Simulation summary

## isolated Ta atom on substrate-free 1H-WSe2 single layer with a same-side Se vacancy pair on nearest-neighbour sites of the upper face
rev-vdW-DF2 on r²SCAN+rVV10 geometries results
remark: not checked against measurements; from below, a trap on the path costs more to leave; assumes that the spin changes freely; this method shows no barrier at that structure
energy barrier for penetration through the sheet from below, measured from the landing site: -0.06 eV

## one Mo atom on a substrate-free 1T-TiS2 single layer with an isolated S vacancy in the upper atomic plane of S
rev-vdW-DF2 on r²SCAN+rVV10 geometries results
remark: not checked against measurements; a trap on the path costs more to leave; assumes that the spin changes freely
energy barrier for penetration through the sheet from above, measured from the landing site: 0.43 eV
energy barrier for penetration through the sheet from below, measured from the landing site: 1.27 eV

## single Ca atom on freestanding 1H-NbS2 monolayer with an S divacancy formed by removing the top and bottom S atoms of one column
rev-vdW-DF2 results
remark: not checked against measurements; a trap on the path costs more to leave
activation energy for penetration of the sheet from the site where it lands: 2.67 eV

## isolated Sn atom on a suspended pristine 1H-TaS2 monolayer
r²SCAN+rVV10 on rev-vdW-DF2 geometries results
remark: not checked against measurements; noisy, as this method makes the sheet falsely magnetic
activation energy for penetration of the sheet from the site where it lands: 6.15 eV

## lone nickel adatom on suspended monolayer graphene with a carbon monovacancy
RPBE on r²SCAN+rVV10 geometries results
remark: not checked against measurements; leaving the opening costs more
activation energy for penetration of the sheet from the site where it lands: 2.02 eV

## one Fe atom on suspended single-layer 1H-WS2 with a vacancy cluster of one W plus its six nearest-neighbour S atoms
r²SCAN+rVV10 results
remark: not checked against measurements; the empty opening is metastable; the atom falls into the opening, which then holds it; leaving the opening costs more
activation energy for penetration of the sheet from the site where it lands: 0.00 eV

## one Sb atom on suspended single-layer 1T-HfS2 with a closest-spaced pair of V_S, one per face
RPBE on r²SCAN+rVV10 geometries results
remark: not checked against measurements; may not be converged; leaving the opening costs more
activation energy for penetration of the sheet from the site where it lands: 2.23 eV

## single Pt adatom on suspended single-layer 1H-MoS2 containing one S vacancy in its upper face, at 6% biaxial tension
RPBE on r²SCAN+rVV10 geometries results
remark: not checked against measurements
energy barrier for penetration through the sheet from above, measured from the landing site: 2.50 eV
energy barrier for penetration through the sheet from below, measured from the landing site: 0.45 eV